Simulation summary

With DFT (r2SCAN), we obtain for Cu$_2$O$_2$Pb (C2/c) a net spin moment of 0.00 Bohr magnetons per atom.
Calculations on ScTe$_3$Y (P2/m) with r²SCAN+rVV10 yield a net spin moment of 0.00 Bohr magnetons per atom.
Calculations on BNiTa (Pnma) with DFT (PBEsol) yield a net spin moment of 0.00 Bohr magnetons per atom.
Calculations on As$_3$LaLi$_6$ (P2/c) with DFT (r2SCAN) yield a net spin moment of 0.00 Bohr magnetons per atom.